First-principles data

With DFT-r2SCAN, we obtain for the asymmetric 12.7° tilt grain boundary about [110], (-6 6 7)/(-7 7 5) in fcc Cu (remark: a lower structure may exist; may depend on the cell's size) a largest interstitial void radius (void center to nearest nucleus) of 2.05 angstrom.